Computed values

We ran r²SCAN on an O atom (bonded to 2 In, 1 Ga and 1 Zn; 2.66 Å from the defect) at an O vacancy (charge +2; the missing O was bonded to 3 In and 1 Ga; nearest metals In at 2.0 Å, Ga at 2.2 Å, In at 2.4 Å, In at 2.8 Å and Zn at 3.5 Å) in low-density amorphous structure of InGaZnO4 at 4.75 grams per cubic centimetre (remark: not checked against measurements; a learned potential made the glass; without the cell's charged background, about 0.2 eV higher per unit of positive charge; with the core hole its sign may differ) and found that its initial-state oxygen 1s core-electron binding energy minus its mean value in the film without defects is 0.35 eV and its initial-state O 1s core-level binding energy shift relative to the same atom in the defect-free structure is 0.09 eV.